{"formula": "second transition state (TS2) for breaking the Si-N bond of the Si3N4 model cluster Si(NH2)2(OH)-NHSiH3 with H3PO4 in water", "case": "2 further explicit waters, etchant at 1 mol/L, associative path; at this point: Si-O forms", "xc": "ωB97M-V/SMD//B3LYP-D4", "WBI of the Si–N bond to the leaving group": 0.70, "IAO net charge q(Si) of the central atom [e]": 1.76, "IAO partial charge of the leaving nitrogen atom [e]": -1.21, "WBI of the forming Si–O bond": 0.23}